Computed values

CoSnSi in F-43m | DFT-LDA | lowest ω_opt(Γ) (< 0 if imaginary): 234.5 cm-1
In2NiY in No. 63 | SOGGA11 | electronic DOS in a window of about ±0.4 eV centered on the Fermi energy: 0.511 states/eV per atom
Li3NaRb2H6 in No. 5 | WC (remark: doubtful: it includes the strain energy of another functional's geometry) | formation energy per atom: -0.28 eV atom⁻¹
CoNi3Si8 in Cmmm | DFT (PBEsol) | electronic DOS in a window of about ±0.4 eV centered on the Fermi energy: 0.201 states/eV per atom
Mg5S2Se3 in No. 44 | SOGGA | average electron effective mass: 0.21 m_0
GaCd2CuTe4 in No. 121 | HSE06 hybrid DFT (remark: without LO-TO splitting) | highest-frequency Γ mode without LO–TO splitting: 195 cm-1
In4Se3S in No. 6 | MS-B86bl (remark: doubtful: it includes the strain energy of another functional's geometry) | excess enthalpy over a mechanical mixture of R-3m InS and R-3m InSe: 2.366 meV per atom
IrLiRb2O6 in No. 225 | evGW0@PBEsol | threshold energy for strong absorption (10 per micrometer): 2.330 eV | optical reflectance for 589 nm light: 33.41 % | real refractive index (589 nm): 3.715 | 589 nm extinction coefficient: 0.288 | real refractive index (193 nm): 1.689 | 193 nm extinction coefficient: 0.003
Sn2ZrS3Se3 in No. 156, +0.5% isotropic strain within the (0001) plane | r2SCAN+D3(BJ)-ATM | average volume per atom: 25.0 Å3/atom
FeVY2O2Se4 in No. 12 | AM05 (remark: doubtful: it includes the strain energy of another functional's geometry) | formation energy per atom: -1.77 eV atom⁻¹
SnSrBr4 in No. 10 | rVV10 | calculated Eg: 2.48 eV
BaTeWO6 in No. 143 | MS0 (remark: doubtful) | harmonic average of the effective mass of holes over crystal directions: 4.058 m_0
GaInPSb in No. 17, lattice fixed to that of InGaPAs | r2SCAN meta-GGA | calculated smallest valence-to-conduction band gap at the same k-point: 0.418 eV
CdZnSSe in No. 8 | vdW-DF | average volume per atom: 26.7 Å3/atom
Ta4CSb2P in No. 164 | HSE06 hybrid DFT | electronic DOS in a window of about ±0.2 eV centered on the Fermi energy: 0.350 states/eV per atom
PtZnIn in F-43m | r2SCAN meta-GGA (remark: doubtful: two programs disagree under PBEsol) | λep: 0.447